With PBE, we obtain for Cl<sub>6</sub>MgNi<sub>2</sub> (space group Fdd2) a volume of 21 Å³ per atom.

Calculations on FeMnTa<sub>2</sub> (space group P4/mmm) with r2SCAN yield a volume of 14 Å³ per atom.